{"formula": "gas-phase dissociation PH2(SMe)⁻ → PH2 + SMe⁻", "xc": "ωB97M-V//ωB97X-D3(BJ)", "remark": "not checked against measurements; the ion is at best metastable", "dissociation energy at 0 K [eV]": 0.73}
{"formula": "clean (0001) facet of Co", "case": "reaction [C5H14NSi]* + MoO2Cl2 → Cl* + [C5H14NSi]MoO2Cl* at a full inhibitor layer of (dimethylamino)trimethylsilane (bound by SiMe3(NMe2) → SiC5H14N* + ½ H2; 2.0 per nm²), in-plane cell area 1.47 nm²", "xc": "r2SCAN+rVV10", "remark": "not checked against measurements; other bonds change too", "reaction energy (from the separated reactants to the adsorbed products) [eV]": -3.09}
{"formula": "bare Mo(110)", "case": "C atom (in C6H6N; bonded to H and 2 C, and to Mo of the surface; C-C 1.43 to 1.45 Å, C-surface Mo 2.39 Å) of the adsorbed product of the step aniline → NHPh* + H* (aniline dissociates at a bond to H), coverage 0.89 per nm²", "xc": "r2SCAN+rVV10", "remark": "the product may have lower forms", "bond length C-H [Å]": 1.10, "height above the adsorbate-free surface's top heavy atom [Å]": 2.1}
{"formula": "fluorinated wurtzite ZnO(10-10) with 11.9 F/nm²", "case": "ligand transfer F* + Si(CH3)3(NMe2) → NMe2* + SiF(CH3)3, which hands NMe2 to a top Zn atom (originally bonded to 4 F and 1 O), 1.34 nm² slab cell", "xc": "rev-vdW-DF2//r2SCAN+rVV10", "remark": "not checked against measurements; its electronic state is in doubt; the path was followed in a higher electronic state; the surface is metastable, as it has a lower form", "reaction energy (from the separated reactants to the adsorbed products, before desorption) [eV]": -0.59}
{"formula": "N on O's site in amorphous In-Ga-Zn oxide (In:Ga:Zn = 1:1:4)", "case": "at an O site originally bonded to Ga at 1.84 Å, Ga at 1.88 Å, Zn at 2.02 Å, Zn at 2.25 Å", "xc": "HSE06 (relaxed in HSE06)", "remark": "a learned potential made the glass; not checked against measurements, and a related check on crystals missed; the RPA puts such levels lower in energy; one site in one model; includes a lasting rearrangement of the glass", "transition level below conduction band (+1/-1) [eV]": 0.73}
{"formula": "gas-phase ion-pair dissociation e⁻ + RuH2Cl → RuH2⁺ (rearranged) + Cl⁻ + e⁻", "xc": "PBE0-D3(BJ)//ωB97X-D3(BJ)", "remark": "not checked against measurements; a species has a lower, rearranged form", "thermochemical threshold energy at 0 K [eV]": 7.31}
{"formula": "unsupported (101) nanosheet comprising 8 cationic layers of orthorhombic Pca21-ZrO2", "case": "polar axis ∥ c, 1×2 cell (74 Å²), OH⁻ adsorption on the (+) face and H⁺ adsorption on the (−) face, 1 each per cell", "xc": "r2SCAN on r2SCAN+rVV10 geometries", "remark": "not checked against measurements; sensitive to the arrangement of H", "vacuum level at the polarization's positive face minus that at its negative face [eV]": -0.84}
{"formula": "vacant W site on the (211) facet of bcc W", "case": "in a larger supercell of 165 lattice sites, no surface reconstruction", "xc": "PBEsol", "remark": "the same calculation in r2SCAN missed its lab check on pure metals' adatoms", "migration barrier (along [-111]) [eV]": 1.48, "migration barrier (across [-111]) [eV]": 2.20}
{"formula": "Ru(0001) with a quarter monolayer of atomic oxygen adsorbed at hcp hollows in a (2×2) arrangement", "case": "surface Ru atom (bonded to H and 9 Ru; 1.2 Å below the adsorbate-free surface's top heavy atom; one of 2 alike) beside reacted SiH3 (split into SiH2 (on O and Ru) and H (on Ru)), coverage = 0.99/nm2", "xc": "r2SCAN ΔSCF on r2SCAN+rVV10 geometries", "remark": "its lab check passed, but had no case like this; other products may be lower", "core-level Ru 3d5/2 binding energy (from the Fermi level, calibrated to one measured line) [eV]": 279.58, "core-level Ru 3d5/2 binding-energy shift (relative to the substrate's own line) [eV]": -0.41, "initial-state part of the Ru 3d5/2 shift (relative to the substrate's own line) [eV]": -0.35, "final-state (screening) part of the Ru 3d5/2 shift (relative to the substrate's own line) [eV]": -0.06}
{"formula": "am-SiO2 with a surface OH concentration of 4.1 per nm²", "case": "C atom (in C4H12N, which has no bond to the surface; bonded to 2 H, N and C; one of 2 alike) of reacted HNEt2 (turned into C4H12N (with H from the slab, with no bond to the surface)), coverage = 0.69/nm2", "xc": "r2SCAN ΔSCF on r2SCAN+rVV10 geometries", "remark": "its lab check passed, but had no case like this; one small patch, and a learned potential made the glass; the surface is metastable, as it has a lower form; other products may be lower", "core-level C 1s binding energy (from the vacuum level of the adsorbate-free surface, calibrated to one measured line) [eV]": 292.22}
{"formula": "gas-phase reaction Al(CH3CH(CH3)O)(CH3)2 + SiH(OSiH3)3 → Al(Si(OSiH3)3)(CH3)2 + CH3CH(CH3)OH", "case": "second reactant: a molecular model of a hydride; surface modeled: silica", "xc": "r2SCAN-D4//ωB97X-D3(BJ)", "remark": "not checked against measurements; another of the model's groups binds in the highest saddle, which may lie too low", "transition-state enthalpy at 298 K (relative to the separated reactants, singlet path, step 1 of 2) [kJ/mol]": 62.7}
{"formula": "Al-doped monoclinic HfO2 (P21/c) with Al on 6.25% of cation sites and charge-compensating vacancies on 1.56% of O sites", "case": "polar-phase (111) in-plane lattice, ε_∥ = +1%, this phase in its lowest-energy epitaxial orientation, single quasirandom Hf30Al2O63 supercell", "xc": "r²SCAN", "remark": "not checked against measurements; the monoclinic phase is strongly distorted", "shortest edge of the pseudocubic cell [Å]": 5.039, "middle edge of the pseudocubic cell [Å]": 5.173, "longest edge of the pseudocubic cell [Å]": 5.431}
{"formula": "breakdown of surface-bound SiH3CH3 to adsorbed CH3 and SiH3 fragments on (010)-oriented ScSi (Sc/Si surface termination, unit cell edges c < a < b)", "xc": "harmonic transition-state theory on optB88-vdW//rev-vdW-DF2", "remark": "the same calculation in rev-vdW-DF2 missed its lab check on barriers", "log10 of the forward rate constant in s⁻¹ (200 °C)": 7.8, "log10 of the forward rate constant in s⁻¹ (300 °C)": 8.7, "log10 of the forward rate constant in s⁻¹ (400 °C)": 9.4, "log10 of the reaction probability per collision from the gas (300 °C)": 0.0}
{"formula": "titanium monosilicide", "sg": "No. 62", "case": "atomic site-swapping disorder, degree of long-range order η = 0.75, 1 for perfect order, 0 for a random alloy, no lattice vibrations, isotropic average", "xc": "PBEsol + Kubo-Greenwood", "remark": "not checked against measurements; may be somewhat high, as the method gives the perfect crystal a resistivity too; the host has few or slow carriers, so it may be off severalfold; run without spin, though such a defect may be magnetic; the lattice partly rebuilt itself on relaxing; a cell changed shape, which a film might not allow", "residual resistivity [μΩ cm]": 185}
{"formula": "zincblende boron phosphide", "sg": "No. 216", "case": "phosphorus-site silicon, defect charge of -1", "xc": "PBEsol", "distance from Si to B (the 4 nearest B) [Å]": 2.00, "stretching force constant between Si and B (the 4 nearest B) [eV/Å²]": 10.0}
{"formula": "β-gallium oxide", "case": "chlorine interstitial, in the lowest-energy configuration along its migration path", "xc": "PBEsol", "remark": "a rival form or path lies close; not checked against measurements", "lowest principal value of the elastic dipole (positive if it expands the crystal) (charge +1, Fermi level at the valence band top) [eV]": 13.8, "middle principal value of the elastic dipole (positive if it expands the crystal) (charge +1, Fermi level at the valence band top) [eV]": 16.8, "highest principal value of the elastic dipole (positive if it expands the crystal) (charge +1, Fermi level at the valence band top) [eV]": 34.0}
{"formula": "wurtzite-structure AlN with 25% of its cation sites occupied by Sb", "case": "stress-free, Al36Sb12N48 SQS supercell, one configuration", "xc": "r2SCAN+rVV10", "static permittivity perpendicular to c (at fixed strain)": 19.34, "static permittivity along c (at fixed strain)": 18.45}
{"formula": "C49 TiSi2", "sg": "Cmcm", "xc": "RPBE + Boltzmann transport", "remark": "the same calculation in r2SCAN missed its lab check", "phonon-limited resistivity at 295 K (along a) [μΩ cm]": 15.1, "phonon-limited resistivity at 295 K (along b) [μΩ cm]": 38.7, "phonon-limited resistivity at 295 K (along c) [μΩ cm]": 14.3, "phonon-limited resistivity at 295 K (averaged over directions) [μΩ cm]": 18.5}
{"formula": "F on O's site in a stack of amorphous Al2O3 between W(110) electrodes with 6.2 more O per nm²", "case": "interface #1, 8.6 Å from the electrode's outermost atomic layer, in amorphous Al2O3, CN = 3 (Al), 8.8×10¹³/cm²", "xc": "HSE06", "remark": "one site in one model; unstable Bader basins", "number of Bader electrons that the electrode gains from the defect": 0.47, "Bader charge of the F atom [e]": -0.93}
{"formula": "gaseous ZnC10H23NO in the saturated vapor over solid Zn2(C8H18NO)2(Et)2 (C8H18NO has SMILES CC(CN(C)C)C(C)(C)[O-])", "case": "molecular crystal in the P21/c structure, primitive cell of 2 formula units", "xc": "r2SCAN-D4//rev-vdW-DF2", "remark": "the same calculation in rev-vdW-DF2 missed its lab check on differences between like compounds; melting and decomposition are ignored; this method overstates metal-organics' vapor pressures, on average over tenfold", "mole fraction (at the temperature where the vapor pressure is 1 Torr)": 8.4e-06}
{"formula": "gas-phase ion-pair formation e⁻ + IrCp(CO)(OH2) → IrCp(OH2)⁻ (as loosely held pieces) + CO⁺ + e⁻", "xc": "B2GP-PLYP-D3(BJ)//ωB97X-D3(BJ)", "remark": "not checked against measurements", "thermochemical threshold energy at 0 K [eV]": 16.51}
{"formula": "Au adatom on freestanding perfect graphene, biaxially stretched by 4%", "xc": "rev-vdW-DF2 on r2SCAN+rVV10 geometries", "remark": "not checked against measurements", "barrier to pass through the sheet from where it lands [eV]": 9.08}
{"formula": "gallium antimonide", "sg": "No. 216", "case": "interstitial H at the (110) antiphase boundary, defect charge of +1", "xc": "PBEsol on r2SCAN geometries", "remark": "not checked against measurements", "segregation energy (on the lowest site in the fault, negative if bound) [eV]": -0.563}
{"formula": "amorphous HfO2 film surface with an areal OH density of 6.7/nm²", "case": "reaction O-H* + Hf(NMe2)4 → O-Hf(NMe2)3* + HNMe2 (Hf(NMe2)4 = tetrakis(dimethylamido)hafnium) at a full inhibitor layer of ethanol (bound by EtOH + OH* → C2H5O* + H2O; 5.9 per nm²), less one molecule per cell,, lateral cell area 1.19 nm², under 10 Pa of gas", "xc": "transition-state theory on ωB97M-V//r2SCAN+rVV10", "remark": "not checked against measurements; an unconfirmed saddle; one patch of a glass that a learned potential made; with estimated vibrations", "Arrhenius activation energy of the reaction from the adsorbed state (250 °C) [eV]": 0.81, "log10 of the rate constant of the reaction from the adsorbed state in s⁻¹ (250 °C)": 2.1, "log10 of the reverse rate constant in s⁻¹ (250 °C)": 12.0, "log10 of the reaction probability per collision (250 °C)": -8.8}
{"formula": "amorphous InGaZnO4 quenched at 270 K/ps", "case": "In atom (with a share of the trapped electrons; neighbours O at 2.11, 2.20 and 2.20 Å; nearest metal Zn at 2.87 Å; 3.75 Å from the defect) at an O vacancy holding one H (charge -1; as H on metal; the missing O was bonded to 1 In and 2 Ga; nearest metals Ga at 1.7 Å, Ga at 1.8 Å, In at 2.5 Å, Ga at 3.4 Å and Zn at 3.4 Å)", "xc": "r²SCAN", "remark": "such values missed their lab check, which had only other elements; a learned potential made the glass; metals trap two of the electrons, and in HSE06 such forms are almost never as stable as charge +1; includes a lasting rearrangement of the glass", "quadrupole coupling C_Q of ¹¹⁵In [MHz]": -346, "field-gradient asymmetry η": 0.38}
{"formula": "c-boron arsenide", "case": "arsenic-site germanium, defects of charge -1 at 1 × 10²⁰ cm⁻³, no scattering by free electrons or holes", "xc": "HSE06 (partly with r2SCAN force constants) + T-matrix and Boltzmann transport", "remark": "the same calculation in r2SCAN missed its lab check on dopants that give free carriers; the change in the bonds probably reaches beyond the atoms calculated", "mean phonon-defect scattering rate from the mass change alone (1.5 THz) [ns⁻¹]": 0.00021, "mean phonon-defect scattering rate from the mass change alone (2 THz) [ns⁻¹]": 0.00070, "mean phonon-defect scattering rate from the mass change alone (3 THz) [ns⁻¹]": 0.0045, "mean phonon-defect scattering rate from the mass change alone (4 THz) [ns⁻¹]": 0.025, "mean phonon-defect scattering rate from the mass change alone (6 THz) [ns⁻¹]": 0.19, "mean phonon-defect scattering rate from the mass change alone (8 THz) [ns⁻¹]": 0.25}
{"formula": "gaseous SiCl2", "case": "10 Pa diluted in 100 Pa N2", "xc": "unimolecular rate theory on CCSD(T)//PBE0-D3(BJ)", "remark": "the same calculation in ωB97M-V missed its lab check on main-group rates", "log10 of an upper bound on the total one-step unimolecular decomposition rate in s⁻¹ (100 °C)": -49.0, "log10 of an upper bound on the total one-step unimolecular decomposition rate in s⁻¹ (200 °C)": -36.6, "log10 of an upper bound on the total one-step unimolecular decomposition rate in s⁻¹ (300 °C)": -28.6, "log10 of an upper bound on the total one-step unimolecular decomposition rate in s⁻¹ (400 °C)": -23.0}
{"formula": "gas-phase dissociation Ru(CO)(CNMe) → Ru(CO) + CNMe", "case": "CNMe: methyl isocyanide", "xc": "CCSD(T)//ωB97X-D3(BJ)", "remark": "not checked against measurements; some of this molecule's thresholds have a large triples correction; a ground state's spin is unsure", "bond dissociation energy at 0 K [eV]": 1.98}
{"formula": "beta-Si3N4 (0001) (clean surface)", "xc": "PBEsol ΔSCF on r2SCAN+rVV10 geometries", "remark": "its lab check passed, but had no case like this; the surface is metastable, as it has a lower form", "core-level Si 2p3/2 binding energy (interior line, about 3 Å deep, from the vacuum level, calibrated to one measured line) [eV]": 106.73, "core-level N 1s binding energy (interior line, about 3 Å deep, from the vacuum level, calibrated to one measured line) [eV]": 402.81}
{"formula": "gaseous Ir(Me-amd)(CO)", "case": "name: carbonyl(N,N'-dimethylacetamidinato)iridium", "xc": "r2SCAN-D4//ωB97X-D3(BJ)", "remark": "not checked against measurements", "vertical ionization energy [eV]": 6.84, "adiabatic ionization energy [eV]": 6.67, "vertical electron affinity [eV]": 0.81, "adiabatic electron affinity (the anion is rearranged) [eV]": 1.32, "anion vertical detachment energy (the anion is rearranged) [eV]": 2.50}
{"formula": "a-In–Ga–Zn–O with cation ratio In:Ga:Zn = 1:1:2", "case": "O atom (bonded to 1 Ga and 3 Zn at 1.86 to 2.09 Å), defect-free, melt-quenched sample 6", "xc": "r2SCAN with semicore states", "remark": "such values missed their lab check; a learned potential made the glass", "quadrupole coupling C_Q of ¹⁷O [MHz]": -1.60}
{"formula": "N dopant at the O site of amorphous In-Ga-O with cation ratio In:Ga = 2:1", "case": "oxygen position formerly bound to gallium (1.90 Å) and indium (2.03, 2.18 Å), electron chemical potential at the CBM, atomic references ½N2 and ½O2", "xc": "HSE06", "remark": "a learned potential made the glass; not checked against measurements, and a related check on crystals missed; a single hole may be bound too weakly; one site in one model", "formation energy (charge 0) [eV]": 4.73}